Calculated properties

r2SCAN+U+rVV10 gives ScCoKCl$_{6}$ (space group C2) a quadrupole coupling size (Co) of 83.4 MHz, a highest NQR line (Co) of 17.8 MHz, a field gradient Vzz (Sc) of -0.105 ×10²¹ V/m², a field gradient's asymmetry (Sc) of 0.80, a quadrupole coupling size (Sc) of 0.560 MHz and a highest NQR line (Sc) of 0.112 MHz. r2SCAN gives ZnAu$_{2}$La$_{3}$ (space group Cmmm) a mean Bader basin volume (La) of 23.6 Å³, a mean Bader basin volume (Au) of 31.7 Å³ and a mean Bader basin volume (Zn) of 26.3 Å³. r2SCAN gives Mg$_{2}$Sc (space group P6/mmm) a bulk modulus of 47 GPa. r2SCAN+rVV10 gives RhHgRbCl$_{6}$ (space group P312) an electrons per atom (filled shells, Cl 3p) of 5.5 and a band centre from the valence band top (filled shells, Cl 3p) of -2.36 eV. r2SCAN predicts that scandium aluminate (space group R$\bar{3}$) has a bulk modulus of 217 GPa. In experiments on ScAlO3 (orthorhombic perovskite, Pnma), the bulk modulus is 232 GPa (298 K). r2SCAN predicts that Ta2GaC MAX phase (space group P63/mmc) has a mean Bader basin volume (Ta) of 13.7 Å³, a mean Bader basin volume (Ga) of 18.3 Å³ and a mean Bader basin volume (C) of 10.9 Å³. r2SCAN+rVV10 gives Cu2MnSnTe4 (space group I-42m) a distance to the next valence band of its spin of 0.01 eV. r2SCAN predicts that Au$_{4}$Ag$_{4}$Pd$_{3}$ (space group Immm) has a nearest neighbours (Ag–Au) of 2.83 Å, a nearest neighbours (Au–Au) of 2.84 Å, a nearest neighbours (Pd–Au) of 2.85 Å and a nearest neighbours (Ag–Ag) of 2.86 Å.